Simulation summary

* transition state in the aqueous oxidation of the Si-Si bond of Si(SiH3)(OH)2-SiH3 (a cluster model of silicon) by H2SO5, 3 further explicit waters, etchant at 1 mol/L, its parts already together, one-step oxidation; at this point: 2 Si-O bonds form, Si-Si breaks, O-O breaks and 2 H transfers: B3LYP-D4/C-PCM Si-Si bond distance (bond to the leaving group) 2.397 Å, abs(ν_imag) 169 cm⁻¹, interatomic distance r(Si-O) for the developing bond 1.930 Å, bond angle between the attacking and departing groups 78 degrees